Within PBE, Au3In(100) surface (Pmmn) (9.4 Å thin film) is found to have a DOS within ~0.2 eV of E_F of 0.408 states/eV per atom. Within PBEsol+D3, a neutral In vacancy defect in InGa2AlO6 (R3) (calculated in a cell of 40 atoms) is found to have a computed maximum bandgap in the neighbourhood of the Fermi energy of 2.131 eV and a computed ε(lowest unoccupied) − ε(highest occupied) of 0.000 eV. Within TPSS, La2TaNbO8 (P2) is found to have an average electron effective mass of 2.26 m0. Within HSE06, Bi substituting for Te in a sheet of MoSTe (1 in 12) (remark: doubtful) is found to have an EA of 5.9 eV.